First-principles data

formula	space group	system	theory	result
CuW0.125Mo0.875O4	P-1	random alloy	DFT (r2SCAN)	mixing energy 0.2 meV/atom; interaction parameter 0.013 eV per shared site; net spin moment 0.00 μB/atom; density 5.84 g/cm³; volume above Vegard's law -0.1 %
Co$_{21}$GaTiB$_{6}$	Fm$\bar{3}$m, #225	random substitutional alloy	DFT (r2SCAN)	mixing energy -0.6 meV/atom; interaction parameter -0.034 eV per shared site; net spin moment 0.90 μB/atom; density 8.37 g/cm³; volume above Vegard's law 0.0 %
Gd2Ti1.5Ru0.5O7	Fd-3m	random alloy	DFT (r2SCAN)	mixing energy 9.5 meV/atom; interaction parameter 0.278 eV per shared site; density 6.88 g/cm³; volume above Vegard's law 0.1 %
Sc$_{5}$Ge$_{0.75}$Sn$_{2.25}$	P6$_{3}$/mcm, #193	random substitutional alloy	DFT (r2SCAN)	mixing energy 13.4 meV/atom; interaction parameter 0.190 eV per shared site; density 5.02 g/cm³; volume above Vegard's law 0.2 %